DFT results

Q: What does optB88-vdW give for a thin film exposing the (010) face of Sc3Sb2Te (thickness ≈ 12 Å, indexed as {110} in the underlying cubic cell, As substituted for the outermost Sb)?
A: The density of states N(E) averaged over approximately EF ± 0.2 eV is 0.750 states/eV per atom.

Task: estimate the GGA-PBEsol result for a thin film exposing the (110) face of FeCoZn (thickness: approx. 10 Å).
Answer: density of states N(E) averaged over approximately EF ± 0.2 eV 0.732 states/eV per atom, spin polarization near EF -36.99 % and largest single-site spin moment (m_max) 2.611 Bohr magnetons

Q: What does vdW-DF-cx give for Sr2InSn(110) surface (Fm-3m, #225) (thickness t = 11.3 Å) (remark: doubtful)?
A: The density of states N(E) averaged over approximately EF ± 0.2 eV is 0.637 states/eV per atom.

Task: estimate the r²SCAN result for a (100) film of Zr2Ni2Sb (about 10 Å thick (on the ordered crystal's own axes)).
Answer: density of states N(E) averaged over approximately EF ± 0.2 eV 0.643 states/eV per atom

Q: What does DFT-LDA give for Y2Ni6B(111) surface (Fm-3m, #225) (thickness t = 17.8 Å) (remark: doubtful: the average over energy may be far from the value at the Fermi level itself, and can even change the other way)?
A: The density of states N(E) averaged over approximately EF ± 0.2 eV is 0.556 states/eV per atom.

Task: estimate the r²SCAN result for the (010) surface of Ti5In (Amm2) (8.8 Å film).
Answer: density of states N(E) averaged over approximately EF ± 0.2 eV 1.315 states/eV per atom

Task: estimate the HISS result for the (110) surface of NbW2Ge2Si4 (I4mm) (6.9 Å film).
Answer: density of states N(E) averaged over approximately EF ± 0.2 eV 0.470 states/eV per atom

Q: What does r²SCAN+rVV10 give for WCr (Imma, #74)?
A: The density of states N(E) averaged over approximately EF ± 0.2 eV is 0.529 states/eV per atom and the average vF is 5.707 10⁵ m/s.

Q: What does GGA-PBEsol give for Y2CoZn(110) surface (Fm-3m, #225) (thickness t = 7.2 Å)?
A: The density of states N(E) averaged over approximately EF ± 0.2 eV is 0.885 states/eV per atom.

Task: estimate the GGA-PBEsol result for Au5In2(001) surface (C2/c, #15) (thickness t = 3.8 Å).
Answer: density of states N(E) averaged over approximately EF ± 0.2 eV 0.263 states/eV per atom

Q: What does r²SCAN give for a thin film exposing the (010) face of ScHf5C6 (thickness ≈ 10 Å, indexed as {110} in the underlying cubic cell, Ti substituted for the outermost Hf)?
A: The density of states N(E) averaged over approximately EF ± 0.2 eV is 0.417 states/eV per atom.

Q: What does HSE12s give for TaPt(101) surface (P4/mmm, #123) (thickness t = 4.6 Å) (remark: doubtful)?
A: The density of states N(E) averaged over approximately EF ± 0.2 eV is 0.779 states/eV per atom.

Q: What does GAM give for Fe3Co2Ni3(110) surface (P4mm, #99) (thickness t = 8.6 Å)?
A: The density of states N(E) averaged over approximately EF ± 0.2 eV is 1.062 states/eV per atom, the spin polarization near EF is -71.76 % and the largest single-site spin moment (m_max) is 3.112 Bohr magnetons.

Task: estimate the HISS result for a thin film exposing the (11-20) face of Mg3Pd (thickness: approx. 12 Å) (remark: doubtful).
Answer: density of states N(E) averaged over approximately EF ± 0.2 eV 0.454 states/eV per atom

Q: What does r²SCAN give for Ba2In3Bi2(100) surface (C2/m, #12) (thickness t = 5.8 Å)?
A: The density of states N(E) averaged over approximately EF ± 0.2 eV is 0.314 states/eV per atom.

Q: What does r²SCAN give for La5AgIn4 (P4/mmm, #123)?
A: The density of states N(E) averaged over approximately EF ± 0.2 eV is 0.774 states/eV per atom.

Task: estimate the HSE result for Zr2Ag3 (P4/nmm, #129).
Answer: density of states N(E) averaged over approximately EF ± 0.2 eV 0.499 states/eV per atom

Q: What does rev-vdW-DF2 give for HfTi2Te6 (P-31m, #162)?
A: The density of states N(E) averaged over approximately EF ± 0.2 eV is 0.463 states/eV per atom.

Q: What does GGA-PBEsol give for Mg2RhAu(110) surface (P4/mmm, #123) (thickness t = 6.9 Å)?
A: The density of states N(E) averaged over approximately EF ± 0.2 eV is 0.437 states/eV per atom.

Task: estimate the r²SCAN result for a thin film exposing the (10-11) face of AlB2 (thickness ≈ 10 Å, In substituted for the outermost Al).
Answer: density of states N(E) averaged over approximately EF ± 0.2 eV 0.137 states/eV per atom

Task: estimate the r²SCAN result for HfZrGa2(110) surface (I41md, #109) (thickness t = 8.1 Å).
Answer: density of states N(E) averaged over approximately EF ± 0.2 eV 0.768 states/eV per atom

Q: What does r²SCAN give for MgLa2Pt2Al3 (Cm)?
A: The density of states N(E) averaged over approximately EF ± 0.2 eV is 0.697 states/eV per atom.

Q: What does DFT-LDA give for the (110) surface of Ag4Al (I4/m) (9.0 Å film) (remark: doubtful)?
A: The density of states N(E) averaged over approximately EF ± 0.2 eV is 0.302 states/eV per atom.

Q: What does r²SCAN give for a thin film exposing the (100) face of W2Pt4Ni3 (slab thickness of about 8 Å, surface indexed in the ordered cell)?
A: The density of states N(E) averaged over approximately EF ± 0.2 eV is 0.773 states/eV per atom.